First-principles data

At the LAK + Landauer transport level, the (21-31) twin in hcp Ru with B atoms at the boundary (interstitial solute, N/A = 3.21 nm⁻²) (remark: the same calculation in r2SCAN missed its lab check on pure metals' clean boundaries; may not be converged) shows a solute-induced increase in specific grain boundary resistance of -0.029 fΩ m², a resistance-area product of 0.749 fΩ m², a ⟨R⟩, average electron reflection probability of 53.2 % and an area-normalised Landauer conductance, G/A of 0.7102 ×10¹⁵ S/m².
According to LAK + Landauer transport, O at the Σ9 (114)[1-10] symmetric tilt grain boundary in bcc Mo (interstitial solute, N/A = 4.75 nm⁻²) (remark: the same calculation in r2SCAN missed its lab check on pure metals' clean boundaries) has a solute-induced increase in specific grain boundary resistance of 0.191 fΩ m², a resistance-area product of 1.15 fΩ m², a ⟨R⟩, average electron reflection probability of 57.6 % and an area-normalised Landauer conductance, G/A of 0.5024 ×10¹⁵ S/m².
According to LAK + Landauer transport, Cu at the Σ5 (310)[001] symmetric tilt grain boundary in fcc Rh (substituting for Rh, 4.38 solute atoms per nm²) (remark: the same calculation in r2SCAN missed its lab check on pure metals' clean boundaries; may not be converged) has a solute-induced increase in specific grain boundary resistance of 0.074 fΩ m², a resistance-area product of 0.577 fΩ m², a ⟨R⟩, average electron reflection probability of 57.8 % and an area-normalised Landauer conductance, G/A of 1.003 ×10¹⁵ S/m².
At the r2SCAN + Landauer transport level, the Σ3 (111) symmetric tilt grain boundary about the [1-10] axis in CsCl-type NiAl, with an interstitial C (segregant areal density 7.04 nm^-2) (remark: this method missed its lab check on pure metals' clean boundaries; may not be converged) shows a solute-induced increase in specific grain boundary resistance of 0.356 fΩ m², a resistance-area product of 1.06 fΩ m², a ⟨R⟩, average electron reflection probability of 53.3 % and an area-normalised Landauer conductance, G/A of 0.5044 ×10¹⁵ S/m².
According to PBEsol + Landauer transport, C at the Σ27 (115)[1-10] symmetric tilt grain boundary in fcc Cu (interstitial solute, N/A = 3.01 nm⁻²) (remark: the same calculation in r2SCAN missed its lab check on pure metals' clean boundaries; may depend on the cell's size; the solute changed the boundary's structure; may not be converged) has a solute-induced increase in specific grain boundary resistance of 0.234 fΩ m², a resistance-area product of 0.355 fΩ m², a ⟨R⟩, average electron reflection probability of 28.7 % and an area-normalised Landauer conductance, G/A of 0.8078 ×10¹⁵ S/m².
According to r2SCAN + Landauer transport, Ag substituting for Ru at the Σ5 (310)[001] symmetric tilt grain boundary in CsCl-type RuAl (3.55 solute atoms per nm²) (remark: this method missed its lab check on pure metals' clean boundaries; the solute hardly binds there; the solute's site lies off the boundary plane; may not be converged) has a solute-induced increase in specific grain boundary resistance of -0.2 fΩ m², a resistance-area product of 2.19 fΩ m², a ⟨R⟩, average electron reflection probability of 74.1 % and an area-normalised Landauer conductance, G/A of 0.3384 ×10¹⁵ S/m².
According to PBEsol + Landauer transport, Ag substituting for Al at the Σ5 (210)[001] symmetric tilt grain boundary in L12 Al3Sc (2.68 solute atoms per nm²) (remark: the same calculation in r2SCAN missed its lab check on pure metals' clean boundaries; may not be converged) has a solute-induced increase in specific grain boundary resistance of 0.76 fΩ m², a resistance-area product of 2.24 fΩ m², a ⟨R⟩, average electron reflection probability of 56.4 % and an area-normalised Landauer conductance, G/A of 0.2521 ×10¹⁵ S/m².
At the PBEsol + Landauer transport level, interstitial O at the (011) twin boundary of C54-TiSi2 (0.88 solute atoms per nm², with a the shortest axis and c the longest) (remark: the same calculation in r2SCAN missed its lab check on pure metals' clean boundaries) shows a solute-induced increase in specific grain boundary resistance of 0.226 fΩ m², a resistance-area product of 1.00 fΩ m², a ⟨R⟩, average electron reflection probability of 38.0 % and an area-normalised Landauer conductance, G/A of 0.3790 ×10¹⁵ S/m².
According to PBEsol + Landauer transport, Zn segregated at the fcc Ir Σ5 (210)[001] symmetric tilt GB (occupying Ir lattice sites, 3.03 solutes per nm²) (remark: the same calculation in r2SCAN missed its lab check on pure metals' clean boundaries; may not be converged) has a solute-induced increase in specific grain boundary resistance of 0.303 fΩ m², a resistance-area product of 0.751 fΩ m², a ⟨R⟩, average electron reflection probability of 60.8 % and an area-normalised Landauer conductance, G/A of 0.8092 ×10¹⁵ S/m².
At the LAK + Landauer transport level, Co on the Ni site at the (110) twin boundary in MnP-type NiSi (segregant areal density 1.47 nm^-2) (remark: the same calculation in r2SCAN missed its lab check on pure metals' clean boundaries; the solute hardly binds there; the solute's site lies off the boundary plane; may not be converged) shows a solute-induced increase in specific grain boundary resistance of -0.020 fΩ m², a resistance-area product of 1.16 fΩ m², a ⟨R⟩, average electron reflection probability of 41.1 % and an area-normalised Landauer conductance, G/A of 0.3531 ×10¹⁵ S/m².